First-principles data

We ran DFT-PBEsol on Ca3IrSn3 (space group C2/m, monoclinic) and found that its volume is 26.0 Å³/atom.

We ran DFT-PBEsol on La2NiPtO6 (space group P21/c) and found that its largest spin moment on one atom is 1.431 μB.

When a neutral vacancy on the vanadium sublattice in V2Te3 (space group R-3c, rhombohedral) (30-atom supercell) is calculated with r2SCAN+D3(BJ)-ATM, the density of states within about 0.4 eV of the Fermi level is 0.769 states/eV per atom, the spin polarisation near the Fermi level is 1.17 %, the net spin moment of the cell is 1.893 μB and the largest spin moment on one atom is 2.196 μB.

We ran DFT (LDA) on a (110)-oriented CdTe surface (space group Pnma, orthorhombic) (film thickness 7.9 Å) and found that its electron affinity is 4.17 eV. In the lab, CdTe (F-43m) shows an electron affinity of 4.4 eV (approximate value).

We ran SevenNet-0 (machine-learned potential) on La2Ni2GeP (space group Amm2, orthorhombic) and found that its volume is 20.4 Å³/atom.

We ran M06-2X on Hg2Be3Se3Te2 (space group Cm) and found that its calculated band gap is 3.63 eV.

When a Mg-on-Ti substitution in rhombohedral BaTiO3 (space group R3m, rhombohedral) (1/7 substitution) is calculated with DFT-PBEsol, the net spin moment of the cell is 2 μB and the largest spin moment on one atom is 0.105 μB.

We ran DFT-PBEsol on a P-on-S substitution in WC-type HfS (space group P-6m2, hexagonal) (1/18 substitution) and found that its substitution energy is 0.60 eV.

When a (110)-oriented IrCo2Ga surface (space group F-43m, cubic) (film thickness 4.1 Å) is calculated with HSE12s, the calculated band gap is 0.00 eV.

When the (10-10) surface of HfNiAuAl (space group P-3m1) (7.3 Å film) is calculated with DFT-r2SCAN, the mean distance to the nearest neighbour is 2.521 Å, the distance between the film's outermost nuclei is 6.187 Å and the shortest distance between two atoms is 2.404 Å.

When the (110) surface of La2InGa (space group Fm-3m) (10.8 Å film) is calculated with rev-vdW-DF2 (remark: doubtful: it includes the strain energy of another functional's geometry), the surface energy is 0.94 J/m2.

We ran MACE-MPA-0 (machine-learned potential) on Ga3AlSb3As (space group Amm2, orthorhombic) and found that its volume is 28.4 Å³/atom.

We ran SCAN+rVV10 on a Pb-on-Sn substitution in MgTi4SnC2 (space group P-6m2, hexagonal) (1/4 substitution) and found that its density of states within about 0.4 eV of the Fermi level is 0.530 states/eV per atom.

When Zn on a lattice site in hcp Al (space group P63/mmc, hexagonal) (1/48 substitution) is calculated with r2SCAN-L (remark: doubtful: it includes the strain energy of another functional's geometry), the substitution energy is 0.16 eV.

We ran HSE06+D3 on a sheet of Ca2SCl2 (space group R-3m) (1 layer) and found that its electron affinity is 2.87 eV.

We ran DFT (LDA) on a (001)-oriented YIr4Ga6 surface (space group I-42m, tetragonal) (film thickness 9.2 Å) (remark: doubtful: it includes the strain energy of another functional's geometry) and found that its surface energy is 1.98 J/m2.